{"formula": "Cu2Nb2O7", "sg": "P-1, no. 2", "xc": "r2SCAN+U", "shear modulus [GPa]": 37, "Young's modulus [GPa]": 95}
{"formula": "LaCuAl6", "sg": "P4/mmm", "case": "(111) surface", "xc": "DFT (r2SCAN)", "surface energy [J/m²]": 1.04}
{"formula": "Ag2AsRbS4", "sg": "I222, no. 23", "xc": "hybrid DFT (HSE06)", "highest vibration at Γ, without the longitudinal shift, in HSE06 [cm⁻¹]": 412, "scattering efficiency of the strongest Raman line between 150 and 450 cm⁻¹ in HSE06 [10⁻⁹ per cm and steradian]": 1436.6, "scattering efficiency of all the Raman lines between 150 and 450 cm⁻¹, longitudinal ones aside, in HSE06 [10⁻⁹ per cm and steradian]": 2641.9, "share of the strongest Raman line between 150 and 450 cm⁻¹ in the spectrum's area, in HSE06 [%]": 43, "strongest Raman line between 150 and 450 cm⁻¹ in HSE06 [cm⁻¹]": 378}
{"formula": "Re2Tc", "sg": "R-3m, no. 166", "xc": "r2SCAN, intrinsic part, bands filled at 300 K", "spin Hall conductivity in r2SCAN with the spin along its own flow [ħ/e S/cm]": 198, "spin Hall conductivity in r2SCAN [ħ/e S/cm]": -316}
{"formula": "In4O9Sc2", "sg": "P-3c1, no. 165", "xc": "r2SCAN+rVV10", "net magnetic moment [μB per atom]": 0.00}
{"formula": "As3Ge3Rb", "sg": "Pnma, no. 62", "xc": "r2SCAN+rVV10", "shear modulus [GPa]": 19, "Young's modulus [GPa]": 45}
{"formula": "1:2 ordered perovskite barium magnesium tantalate", "case": "gap: HSE06, wavelength: 589, thickness: 500", "xc": "r2SCAN with independent particles and HSE06's gap, at long wavelengths", "long-wave refractive index by independent particles": 2.034, "long-wave birefringence by independent particles": 0.017}
{"formula": "F7K3Mn2", "sg": "I4/mmm, no. 139", "xc": "hybrid DFT (HSE06)", "net magnetic moment [μB per atom]": 0.00}
{"formula": "hexagonal GaMn3", "xc": "DFT (r2SCAN)", "share of sunlight that a flat surface absorbs [%]": 46, "transmittance of daylight through a film 10 nm thick [%]": 29.9, "plasmonic quality −ε1/ε2 at 555 nm": 0.00, "reflectance at 555 nm [%]": 46}
{"formula": "Ga9Ir3Sc2", "sg": "Cmcm, no. 63", "xc": "DFT (r2SCAN)", "volume [Å³ per atom]": 15.8}
{"formula": "Nb25O40Sr4(001) surface", "sg": "P2/m, no. 10", "xc": "DFT (r2SCAN)", "work function [eV]": 4.39}
{"formula": "Cu2CdSiTe2Se2", "sg": "C2", "xc": "DFT (r2SCAN)", "theoretical band gap [eV]": 0.70}
{"formula": "AsCuTl", "sg": "P4/nmm, no. 129", "xc": "DFT (r2SCAN)", "shear modulus [GPa]": 9, "Young's modulus [GPa]": 24}
{"formula": "orthorhombic distrontium germanide", "sg": "Pnma, no. 62", "xc": "DFT (r2SCAN)", "lattice thermal conductivity along a at 300 K by the Boltzmann equation in r2SCAN [W/(m K)]": 1.17, "lattice thermal conductivity along b at 300 K by the Boltzmann equation in r2SCAN [W/(m K)]": 1.23, "lattice thermal conductivity along c at 300 K by the Boltzmann equation in r2SCAN [W/(m K)]": 1.26, "free path beyond which half of the heat is carried at 300 K by the Boltzmann equation in r2SCAN [nm]": 10.4, "mean lattice thermal conductivity with one isotope of each element at 300 K by the Boltzmann equation in r2SCAN [W/(m K)]": 1.23, "share of the heat-carrying phonons' scattering that is by four-phonon collisions at 300 K by the Boltzmann equation in r2SCAN [%]": 9.0}
{"formula": "Ba2Ge3O8", "sg": "P21/c, no. 14", "xc": "r2SCAN0", "electronic permittivity": 2.75, "lowest optical vibration at Γ [cm⁻¹]": 46, "highest vibration at Γ, with the longitudinal shift [cm⁻¹]": 964}
{"formula": "bismuth orthoborate", "sg": "P21/c, no. 14", "xc": "strained cells' stresses (r2SCAN)", "longitudinal modulus, as AMSET was given it [GPa]": 107}
{"formula": "rock salt titanium mononitride", "xc": "DFT (r2SCAN)", "formation energy [eV per atom]": -1.94, "observed": "formation enthalpy -334 kJ/mol"}
{"formula": "B2C2Lu", "sg": "P4/mbm, no. 127", "xc": "the Boltzmann equation for a metal (r2SCAN, scaled by Ziman's formula, with PBEsol's spin-orbit correction)", "phonon-limited resistivity at 77 K by Ziman's formula in r2SCAN, with any correction for spin-orbit coupling [μΩ cm]": 1.67}
{"formula": "monoclinic copper germanium sulfide", "xc": "Boltzmann equation in r2SCAN", "ratio of the best direction's lattice thermal conductivity to the worst's at 300 K by the Boltzmann equation in r2SCAN": 1.12, "lattice thermal conductivity in its worst direction at 300 K by the Boltzmann equation in r2SCAN [W/(m K)]": 5.77, "mean width of the phonons, as a share of their frequency, at 300 K by the Boltzmann equation in r2SCAN [%]": 3.44, "mean lattice thermal conductivity in r2SCAN at 300 K [W/(m K)]": 6.08, "observed": "thermal conductivity 1.2 W/(m K) (polycrystal, 298 K)"}
{"formula": "Ho2O5PdSr", "sg": "P4/mbm, no. 127", "xc": "DFT (r2SCAN)", "volume [Å³ per atom]": 13.2}
{"formula": "AlMn2Pd4Sn", "sg": "R-3m, no. 166", "xc": "DFT (r2SCAN)", "resistivity times mean free path [10⁻¹⁶ Ω m²]": 12.0, "resistivity times mean free path, along the best axis [10⁻¹⁶ Ω m²]": 11.3, "resistivity times mean free path, along the worst axis [10⁻¹⁶ Ω m²]": 13.8, "spin polarisation of the current, negative for the minority spin [%]": 45}
{"formula": "BHo2Rh6", "sg": "Fm-3m, no. 225", "xc": "DFT (r2SCAN)", "shear modulus [GPa]": 89, "Young's modulus [GPa]": 233}
{"formula": "Ag2CuTaTe4", "sg": "P-42m, no. 111", "xc": "DFT (r2SCAN)", "shear modulus [GPa]": 13, "Young's modulus [GPa]": 33}
{"formula": "GeS4Si(110) surface", "sg": "I-4, no. 82", "xc": "r2SCAN+rVV10", "surface energy [J/m²]": 0.66}